Simulation summary

crystal	case	method	remark	result
one V atom on a free-standing graphene monolayer with a divacancy and 4 substitutional N at its rim	at the transition state for crossing the sheet	r²SCAN+rVV10	-	distance from the sheet's mid-plane 0.01 Å; Bader charge of V 1.53 e; Hirshfeld moment of V 2.43 μB; net spin moment 3 μB; shortest V-N distance 1.95 Å; deformation energy of the sheet 0.67 eV
an isolated pair of neutral O and Co atoms	lowest electronic state found, relative to the separate atoms	scalar-relativistic MP2	not checked against measurements	interaction energy (0.9 Å apart) 35.39 eV; interaction energy (1 Å apart) 18.65 eV; interaction energy (1.1 Å apart) 8.307 eV; interaction energy (1.2 Å apart) 2.136 eV; interaction energy (1.3 Å apart) -0.616 eV; interaction energy (1.4 Å apart) -2.582 eV
beta-N4Si3	As at the N position, 6h position of the nitrogen sublattice, uncharged, arsenic off the lattice site after relaxation, 1×10^20 defects per cm³	r²SCAN + T-matrix and Boltzmann transport	this method missed its lab check; this method makes the pure crystal's conductivity far too high	mean phonon-defect scattering rate (2 THz) 2.0 ns⁻¹; mean phonon-defect scattering rate (3 THz) 130 ns⁻¹; mean phonon-defect scattering rate (4 THz) 120 ns⁻¹; mean phonon-defect scattering rate (6 THz) 150 ns⁻¹; mean phonon-defect scattering rate (8 THz) 120 ns⁻¹; mean phonon-defect scattering rate (12 THz) 130 ns⁻¹
cleavage of hydrogen from surface-bound CH3NH2, with CH2NH2 and H both staying adsorbed, on NbSi2(10-12) terminated by silicon	-	harmonic transition-state theory on rev-vdW-DF2	this method missed its lab check on barriers; the surface itself rearranges	log10 of the forward rate constant in s⁻¹ (200 °C) 0.2; log10 of the forward rate constant in s⁻¹ (300 °C) 2.3; log10 of the forward rate constant in s⁻¹ (400 °C) 3.8